First-principles data

Crystal  Symmetry  System  Theory  Remark  Result  measured
Nb6Cr2Sn  Imm2  +3% biaxial strain in the (001) plane, other dimensions held  r2SCAN  -  power reflection coefficient at 589 nm 59.03 %; RI at 589 nm 3.647; optical extinction coefficient at a wavelength of 589 nm 3.743; RI at 193 nm 1.008; optical extinction coefficient at a wavelength of 193 nm 2.655  -
Ga4N2AsSb  P-4m2  -  r2SCAN  doubtful  power reflection coefficient at 589 nm 17.96 %; RI at 589 nm 2.365  -
orthorhombic ZrNbCN  No. 51  biaxially strained by +1% in the (001) plane  TM  -  power reflection coefficient at 589 nm 35.97 %; RI at 589 nm 2.480; optical extinction coefficient at a wavelength of 589 nm 1.839; RI at 193 nm 2.077; optical extinction coefficient at a wavelength of 193 nm 2.226  -
hexagonal NiRu7  No. 187  biaxially strained by -1.5% in the (10-10) plane  PBEsol  -  power reflection coefficient at 589 nm 69.98 %; RI at 589 nm 4.919; optical extinction coefficient at a wavelength of 589 nm 5.523; RI at 193 nm 0.781; optical extinction coefficient at a wavelength of 193 nm 2.707  -
monoclinic InB3NP3  No. 6  -  BEEF-vdW  doubtful: the result may have an error that comes from the set-up or the analysis  power reflection coefficient at 589 nm 32.70 %; RI at 589 nm 2.637; optical extinction coefficient at a wavelength of 589 nm 1.563  -
rhombohedral Y2Zn17  No. 166  biaxially strained by +2.4% in the (0001) plane  revTPSS  -  power reflection coefficient at 589 nm 68.52 %; RI at 589 nm 3.909; RI at 193 nm 0.379; optical extinction coefficient at a wavelength of 193 nm 2.028  -
tetragonal Ta4Mo3  No. 139  ε_[100] = -1%, uniaxial  PBEsol  -  power reflection coefficient at 589 nm 56.58 %; RI at 589 nm 3.454; optical extinction coefficient at a wavelength of 589 nm 3.462; RI at 193 nm 1.013; optical extinction coefficient at a wavelength of 193 nm 3.189  -
tetragonal ordered CdSe0.8Te0.2  No. 139  -  TPSS  -  power reflection coefficient at 589 nm 36.31 %; RI at 589 nm 3.925; optical extinction coefficient at a wavelength of 589 nm 0.629; optical extinction coefficient at a wavelength of 193 nm 1.675  -
tetragonal ZrPdGe2  No. 129  constrained to the ZrCoGe2 lattice  PBEsol  -  power reflection coefficient at 589 nm 64.14 %; RI at 589 nm 2.989; optical extinction coefficient at a wavelength of 589 nm 4.175; RI at 193 nm 1.637; optical extinction coefficient at a wavelength of 193 nm 2.228  -
L12 Pd3Sn  Pm-3m  +3% biaxial strain in the (111) plane, other dimensions held  AK13  -  power reflection coefficient at 589 nm 67.28 %; RI at 589 nm 2.623; optical extinction coefficient at a wavelength of 589 nm 4.352; RI at 193 nm 1.187; optical extinction coefficient at a wavelength of 193 nm 1.645  -
tetragonal Ir2CoNiAl4  No. 123  -  r2SCAN  -  power reflection coefficient at 589 nm 44.51 %; RI at 589 nm 2.706; optical extinction coefficient at a wavelength of 589 nm 2.402; RI at 193 nm 2.686; optical extinction coefficient at a wavelength of 193 nm 1.835  -
tetragonal Ba3In2O6  No. 139  -  r2SCAN  doubtful  power reflection coefficient at 589 nm 17.31 %  -
tetragonal P  No. 136  -  r2SCAN+rVV10  -  power reflection coefficient at 589 nm 63.85 %; RI at 589 nm 4.451; optical extinction coefficient at a wavelength of 589 nm 4.421; RI at 193 nm 1.183; optical extinction coefficient at a wavelength of 193 nm 2.263  P (cubic): refractive index = 2.12 (at 589 nm)
orthorhombic Ca2FeCuO4  No. 65  -  PBEsol  -  power reflection coefficient at 589 nm 16.74 %; RI at 589 nm 2.148; optical extinction coefficient at a wavelength of 589 nm 0.640; RI at 193 nm 1.847; optical extinction coefficient at a wavelength of 193 nm 0.709  -
Au4TeSe5  I4/m  -  BEEF-vdW  doubtful  power reflection coefficient at 589 nm 72.31 %; optical extinction coefficient at a wavelength of 589 nm 4.505; RI at 193 nm 0.812  -
HfZr2NbO8  I4/mmm  -  r2SCAN  doubtful: a missing or small moment may come from starting with too little spin, or none  power reflection coefficient at 589 nm 15.42 %; RI at 589 nm 2.291; optical extinction coefficient at a wavelength of 589 nm 0.055; RI at 193 nm 2.858; optical extinction coefficient at a wavelength of 193 nm 1.092  -